DFT results

Crystal & Space group & Method & Energy of formation [eV/atom] \\
\hline
intermetallic PtIn6Bi2 & P-62m & r2SCAN+rVV10 & -0.14 \\
C7H5ClN2O2 & P-1 & r2SCAN+rVV10 & -0.14 \\
Ti2Sn(PO4)3 & R-3c & r2SCAN+U & -2.65 \\
intermetallic Fe2Pd3Cu3 & Immm & DFT (r2SCAN) & -0.07 \\
C12H8MnN4S2 & C2/c & r2SCAN+rVV10 & -0.03 \\
Ag2Zn & P-62m & DFT (r2SCAN) & -0.04 \\
sodium gadolinium palladium fluoride (NaGdPd2F8) & I422 & DFT (r2SCAN) & -2.66 \\
Ba2LaWO6 & P21/c & r2SCAN+U & -3.06 \\
Cu5Ge2S7 & C2 & DFT (r2SCAN) & -0.43 \\
neodymium ruthenium phosphide (Nd5Ru19P12) & P-62m & DFT (r2SCAN) & -0.90 \\
ThPuTe6 & Amm2 & r2SCAN+rVV10 & -1.04 \\
Zr5Mn4Ga & Pmmm & DFT (r2SCAN) & -0.13 \\
C2H5N11O2 & P-1 & r2SCAN+rVV10 & 0.08 \\
intermetallic Mg2Pd3Ag & Cmmm & DFT (r2SCAN) & -0.54 \\
Mn2P4O13 & C2/c & r2SCAN+U+rVV10 & -2.31 \\
CuMnTe4 & P2/m & r2SCAN+rVV10 & -0.19 \\
HfTiPd2Cu2Al2 & P-4m2 & DFT (r2SCAN) & -0.58 \\
intermetallic SrMgPdZn & R3m & DFT (r2SCAN) & -0.45 \\
intermetallic La4Ni2Ag & Cmcm & DFT (r2SCAN) & -0.18 \\
ScRh4Zn3 & R-3m & DFT (r2SCAN) & -0.64 \\
intermetallic Mn3Co2 & R-3m & DFT (r2SCAN) & -0.13 \\
Ti2CuAu & P4mm & DFT (r2SCAN) & -0.32 \\
intermetallic Mn2Pd6Sn & P-1 & DFT (r2SCAN) & -0.45 \\
Ti2TeS2 & P2_1/m & DFT (r2SCAN) & -1.33 \\
intermetallic HfCrIr2 & P4/mmm & DFT (r2SCAN) & -0.69 \\
Cu3CrF8 & C2 & r2SCAN+U & -2.09 \\
cobalt indium niobium sulfide (CoInNbS3) & P2_1/m & DFT (r2SCAN) & -0.79 \\
vanadium molybdenum telluride (VMoTe4) & P-6m2 & r2SCAN+rVV10 & -0.36 \\
K2Hf(AsO4)2 & P-3 & DFT (r2SCAN) & -2.20 \\
Nb4GeC2N & P-6m2 & DFT (r2SCAN) & -0.73 \\
intermetallic Sc4RhZnGa2 & R-3m & DFT (r2SCAN) & -0.70 \\
silver tin telluride (Ag2SnTe3) & Cmc2_1 & r2SCAN+rVV10 & -0.11 \\